Task: estimate the PBE+D3(BJ) result for CeOS (P3m1).
Answer: ΔHf -2.6 eV atom⁻¹

Q: What does r²SCAN give for SnSi4C2Ge3 (Cm) (remark: doubtful: it includes the strain energy of another functional's geometry)?
A: The ΔHf is 0.2 eV atom⁻¹.

Task: estimate the LDA result for ordered Si0.25Ge0.75O2 (P3m1).
Answer: ΔHf -2.1 eV atom⁻¹

Task: estimate the r2SCAN+D3(BJ) result for a 2D sheet of SnSSe (P3m1) (1L) (remark: doubtful: it includes the strain energy of another functional's geometry).
Answer: ΔHf -0.4 eV atom⁻¹

Task: estimate the SevenNet-l3i5 (machine-learned potential) result for gamma-CuI (F-43m).
Answer: ΔHf -0.2 eV atom⁻¹
Measurements on CuI (F-43m) find a formation enthalpy of -67.78 kJ/mol (298 K).

Q: What does MACE-MPA-0 (machine-learned potential) give for TiCoCu2 (Pmmm)?
A: The ΔHf is 0.0 eV atom⁻¹.

Task: estimate the PET-OMat-S (machine-learned potential) result for CaCr2S4 (Fd-3m).
Answer: ΔHf -1.0 eV atom⁻¹

Q: What does SevenNet-l3i5 (machine-learned potential) give for InGa5As2PSb3 (Cm)?
A: The ΔHf is -0.2 eV atom⁻¹.

Task: estimate the PBE result for HfZr2S3 (R32).
Answer: ΔHf -1.6 eV atom⁻¹

Task: estimate the MACE-MPA-0+D3(BJ) (machine-learned potential) result for HfPtS2Se2 (Pm).
Answer: ΔHf -0.9 eV atom⁻¹

Task: estimate the AM05 result for MgSnO2 (P21/m) (remark: doubtful: it includes the strain energy of another functional's geometry).
Answer: ΔHf -1.8 eV atom⁻¹

Task: estimate the PBE+D3(BJ) result for K2AlF5 (P4/mmm).
Answer: ΔHf -3.3 eV atom⁻¹

Task: estimate the optB86b-vdW result for LiZnPTe2Se2 (C2) (remark: doubtful: it includes the strain energy of another functional's geometry).
Answer: ΔHf -0.3 eV atom⁻¹

Q: What does PBE give for SrCoO2 (P3121) (remark: doubtful: it includes the strain energy of another functional's geometry)?
A: The ΔHf is -1.8 eV atom⁻¹.

Task: estimate the r2SCAN+rVV10 result for ordered W0.25Mo0.75O3 (Amm2).
Answer: ΔHf -2.1 eV atom⁻¹

Task: estimate the BLYP result for YNbO4 (P2/c) (remark: doubtful: it includes the strain energy of another functional's geometry).
Answer: ΔHf -3.4 eV atom⁻¹

Task: estimate the MACE-MPA-0 (machine-learned potential) result for TiNbC2 (R-3m).
Answer: ΔHf -0.7 eV atom⁻¹

Task: estimate the PBE result for ordered In0.25Al0.125Ga0.625 (Fmmm).
Answer: ΔHf 0.0 eV atom⁻¹

Task: estimate the LDA result for As2SSeBrCl (Pm) (remark: doubtful: it includes the strain energy of another functional's geometry).
Answer: ΔHf -0.5 eV atom⁻¹

Task: estimate the PW91 result for rock-salt ScN (Fm-3m) (remark: doubtful: it includes the strain energy of another functional's geometry).
Answer: ΔHf -2.2 eV atom⁻¹
Experimentally, it has a formation enthalpy of -67.5 kcal/mol.

Task: estimate the PET-OMat-S+D3(BJ) (machine-learned potential) result for ordered ZnS0.5Se0.5 (P3m1).
Answer: ΔHf -0.8 eV atom⁻¹

Task: estimate the r²SCAN result for MnCoB2 (Pmc21) (remark: doubtful: it includes the strain energy of another functional's geometry).
Answer: ΔHf -0.3 eV atom⁻¹

Q: What does MACE-MPA-0 (machine-learned potential) give for Ba4SO3 (Pm-3m)?
A: The ΔHf is -2.3 eV atom⁻¹.

Q: What does r²SCAN give for Ga4AlP2As3 (R3m) (remark: doubtful: it includes the strain energy of another functional's geometry)?
A: The ΔHf is -0.5 eV atom⁻¹.

Q: What does MACE-MPA-0 (machine-learned potential) give for Ru2Pt2NiAl5 (P4mm)?
A: The ΔHf is -0.8 eV atom⁻¹.

Q: What does LDA give for Ge2N2O (Cmc21) (remark: doubtful: it includes the strain energy of another functional's geometry)?
A: The ΔHf is -0.8 eV atom⁻¹.

Task: estimate the PBE result for Al3AsN2 (Cmc21).
Answer: ΔHf -0.9 eV atom⁻¹

Task: estimate the r2SCAN+rVV10 result for a 2D sheet of ordered MoS1.5Se0.5 (P21/m) (1L).
Answer: ΔHf -0.9 eV atom⁻¹

Q: What does TPSS give for ordered CaAs2.5P0.5 (Cm) (remark: doubtful: it includes the strain energy of another functional's geometry)?
A: The ΔHf is -0.6 eV atom⁻¹.

Task: estimate the LDA result for orthorhombic NiGe (remark: doubtful: it includes the strain energy of another functional's geometry).
Answer: ΔHf -0.3 eV atom⁻¹

Task: estimate the r²SCAN result for wurtzite SiGe (P63mc).
Answer: ΔHf 0.0 eV atom⁻¹

Q: What does PBE give for Ni3Al4 (C2/m)?
A: The ΔHf is -0.4 eV atom⁻¹.